crystal, symmetry, system, method, S at carrier concentration 1e+18 cm⁻³ and T = 600 K [μV/K], S at carrier concentration 1e+19 cm⁻³ and T = 600 K [μV/K], S at carrier concentration 1e+20 cm⁻³ and T = 600 K [μV/K]
Na5P3O10, C2/c, free carriers (electrons), HSE06+SOC, -497, -301, -126